Simulation summary

Crystal & System & Method & d$_{min}$(Ag-Cu) [Å] & Bader charge on the silver solute [e] & Dilation normal to the GB plane relative to the clean GB [Å] \\
\hline
Ag in the core of the Σ13 (510)[001] STGB in FCC Cu & substitutional at Cu site, 1.02 solute atoms/nm² & DFT (r2SCAN) & 2.66 & -0.02 & 0.03 \\